DFT results

Task: estimate the DFT-PBEsol result for interstitial oxygen at an asymmetric 77° grain boundary in hexagonal close-packed ruthenium, boundary planes (9 -5 -4 -3)/(-3 8 -5 -7) (MLFF-screened site, rank 1 out of 116 counting from the most stable, areal solute concentration 1.09 atoms/nm²) (remark: not checked against measurements).
Answer: E_seg relative to the most stable site in bulk Ru (negative if bound) -2.33 eV